According to r²SCAN, V_Si× in Al₄SiO₈ in C2/m (silicon-rich environment) has a defect formation energy of 14.46 eV.

At the r²SCAN level, V_Se× in BiOSe in I4/mmm (selenium-rich environment) shows a defect formation energy of 0.37 eV.

At the r²SCAN+rVV10 level, V_Au× in Au₂GeS₃ in Cmc2₁ (gold-rich environment) shows a defect formation energy of 0.41 eV.

According to r²SCAN, a neutral Al vacancy in Sr3Al2Si2 in Immm (Al-rich) has a defect formation energy of 1.73 eV.